DFT results

orthorhombic CaO5Sn2 (space group #63); SevenNet-l3i5 (machine-learned potential); heat of formation: -1.97 eV per atom
monoclinic ordered Hf0.5Ti0.5SSe (space group #12); r2SCAN+rVV10; heat of formation: -1.58 eV per atom
tetragonal MnPbRb2S4 (space group #121); r2SCAN+rVV10 (remark: not the ground state; doubtful: it includes the strain energy of another functional's geometry); heat of formation: -1.01 eV per atom
hexagonal FSY (space group #186); RPA@r2SCAN; heat of formation: -3.25 eV per atom
rhombohedral Al3Mg2Rh (space group #166); vdW-DF-cx; heat of formation: -0.39 eV per atom
LaAlH6 (space group Fm-3m); LAK; heat of formation: -0.21 eV per atom
CdGe2As2 (space group R-3m); r2SCAN+rVV10; heat of formation: 0.02 eV per atom
orthorhombic ordered Ti0.25Hf0.75B (space group #25); r2SCAN+SOC; heat of formation: -0.79 eV per atom